Computed values

| Compound | Space group | System | Functional | Electronic DOS in a window of about ±0.2 eV centered on the Fermi energy [states/eV per atom] |
|---|---|---|---|---|
| rhombohedral Nb<sub>2</sub>CSb (11-20) surface | R-3m, No. 166 | 6.5 Å thin film | HSE12s | 0.566 |
| rhombohedral Rh-Ga-Al compound Rh<sub>3</sub>Ga<sub>2</sub>Al<sub>2</sub> | R-3m, No. 166 | - | WC | 0.481 |